ZrInSb [P4/nmm] by r²SCAN+rVV10 -> bare conduction-electron plasma energy E_p 4.08 eV, lowest principal unscreened plasma frequency 3.36 eV, ħω of the lowest plasmon 14.72 eV, localised surface plasmon Q factor (−ε_1/ε_2) for 633 nm light 0.06, fraction of incident sunlight absorbed by an opaque specimen 41 %, T_lum (film thickness 10 nm) 17 %
orthorhombic strontium tin selenide SrSn3Se4 [Cmmm, No. 65] by r²SCAN+rVV10 -> fraction of incident sunlight absorbed by an opaque specimen 55 %, T_lum (film thickness 10 nm) 23 %, spectral width of the indefinite-permittivity range 0.00 eV, absorptive part ε_2 of the interband dielectric function averaged from 800 to 2500 nm 7.6
rhombohedral C12H24B2F8Na5NdO21 [R32, No. 155] by r²SCAN+rVV10 shifted to the HSE06 gap -> long-wavelength refractive index 1.50, ε_∞ 2.25, refractive index at 589 nm 1.51, long-wavelength birefringence 0.005, birefringence value (Δn) at λ = 589 nm 0.005, V-number 69
cubic actinium antimonide AcSb [Fm-3m, No. 225] by HSE -> calculated energy band gap 0.10 eV
CeSmO2Cl2 [P4mm] by r²SCAN+U -> electron effective mass for density of states calculations 1.2 m_e, N_C (300 K) 3.4e+19 per cm³, separation between the lowest conduction band and the next one of the same spin 0.40 eV, absolute energy difference between the majority- and minority-spin conduction band edges 0.49 eV, effective mass (holes) 26 m_e, DOS effective mass m*_DOS (holes) 11 m_e
ZrNi4Ga3 [R-3m] by r²SCAN -> reflectivity at 450 nm 43 %, reflectivity at 550 nm 54 %, reflectivity at 633 nm 54 %, reflectivity at 650 nm 54 %
rhombohedral Ca-Sc-Au-Zn compound CaScAu4Zn2 [R-3m, No. 166] by r²SCAN -> density of states at the Fermi energy including spin-orbit interaction 0.43 per eV per atom
CeAuSn [P63/mmc] by r²SCAN -> absolute local spin moment on Ce including SOC 1.07 Bohr magnetons
tetragonal praseodymium tetraboride [P4/mbm, No. 127] by r²SCAN -> number of 5d electrons per praseodymium atom in filled states 2.0, Pr 5d-band center vs. E_F (occupied states) -3.77 eV, number of 2p electrons per boron atom in filled states 2.4, B 2p-band center vs. E_F (occupied states) -4.84 eV
tetragonal Sc-Zr-Al compound Sc2ZrAl [I4/mmm, No. 139] by r²SCAN -> imaginary part of the dielectric constant due to interband transitions at 0.5 eV 50, imaginary part of the dielectric constant due to interband transitions at 0.75 eV 43, imaginary part of the dielectric constant due to interband transitions at 1 eV 34, imaginary part of the dielectric constant due to interband transitions at 1.25 eV 30, imaginary part of the dielectric constant due to interband transitions at 1.5 eV 28, imaginary part of the dielectric constant due to interband transitions at 2 eV 21
orthorhombic strontium lead sulfide SrPb2S3 [Immm, No. 71] by r²SCAN+rVV10 -> d_NN(Pb–S) 2.98 angstrom, d_NN(Sr–S) 2.98 angstrom
triclinic C5H5N9O6 [P-1, No. 2] by r²SCAN+rVV10 -> average partial charge on carbon by Bader partitioning 0.76 e, average partial charge on hydrogen by Bader partitioning 0.44 e, average partial charge on oxygen by Bader partitioning -0.48 e, average partial charge on nitrogen by Bader partitioning -0.35 e
SrNiIrGe2 [I-4m2] by r²SCAN -> average volume per atom 18.6 A^3/atom
rhombohedral barium titanium tantalum sulfide Ba2TiTaS6 [R-3m, No. 166] by r²SCAN -> E_form -1.85 eV per atom
rhombohedral cesium plutonium chloride Cs3Pu2Cl9 [R-3c, No. 167] by r²SCAN+U -> Pu magnetic moment 4.66 Bohr magnetons
Be3(PO4)2 [C2/c] by r²SCAN -> d_NN(P–O) 1.51 angstrom, d_NN(Be–O) 1.56 angstrom
tetragonal Pr-Pd-In compound Pr2Pd2In [P4/mbm, No. 127] by r²SCAN -> volume-normalised absorption cross-section of a small spherical particle in water over 400–700 nm 17 μm²/μm³, volume-normalised absorption cross-section of a small spherical particle in water over 700–1350 nm 6.8 μm²/μm³
triclinic barium lanthanum gallium oxide Ba5La3Ga4O16 [P1, No. 1] by r²SCAN -> number of 5p electrons per barium atom in filled states 5.9, Ba 5p-band center vs. E_F (occupied states) -10.48 eV, number of 5d electrons per lanthanum atom in filled states 1.2, La 5d-band center vs. E_F (occupied states) -1.96 eV, number of 4f electrons per lanthanum atom in filled states 0.2, La 4f-band center vs. E_F (occupied states) -1.10 eV
LaCeO2Br2 [P4mm] by r²SCAN+rVV10 -> absolute value of eQV_zz/h at the oxygen nucleus 0.247 MHz, highest NQR transition frequency for O 0.070 MHz
La3Cu11 [Immm] by r²SCAN -> average volume per atom 16.8 A^3/atom
ZrCu2Zn [Fm-3m] by r²SCAN -> average Bader volume per Zr atom 13.7 Å3, average Bader volume per Cu atom 15.2 Å3, average Bader volume per Zn atom 14.3 Å3
K2Al2Sb2O7 [P-3m1] by r²SCAN -> pressure derivative of the band gap -55.4 meV/GPa, calculated band gap volume deformation potential 2.47 eV, calculated V(∂E_g^dir/∂V) 1.23 eV, bulk modulus 44.6 GPa
TaIr3In2 [P4/mmm] by r²SCAN -> spectral width of the indefinite-permittivity range 0.00 eV, absorptive part ε_2 of the interband dielectric function averaged from 800 to 2500 nm 24
orthorhombic Sr-Ag-Au compound Sr4Ag3Au [Pmm2, No. 25] by r²SCAN -> maximum ρλ over the transport axes 26.2 ×10⁻¹⁶ Ω m²